Calculated properties

crystal; symmetry; case; functional; remark; result
CoNi3; No. 194; (0001) surface plane, 8.0 Å film; LDA; doubtful: it includes the strain energy of another functional's geometry; surface energy 2.78 J/m2
VW; No. 65; (100) surface plane, 10.8 Å film; PBE; -; "mean distance to the nearest neighbour 2.590 Å; distance between the film's outermost nuclei 9.000 Å; shortest distance between two atoms 2.549 Å"